Cl_N substitution in the TiN(001)/amorphous HfO2/TiN(001) sandwich containing 5.2 extra O per nm², at interface 1 in the electrode's terminating plane, bound to 1 Hf + 5 Ti, defect density 8.6×10¹³ per cm² | DFT (r2SCAN) (remark: one site in one model; includes another atom's leaving its site; another form of the defect shifts it differently; only its sign was checked against measurements) | shift of the electron barrier (positive if the effective work function rises) -0.30 eV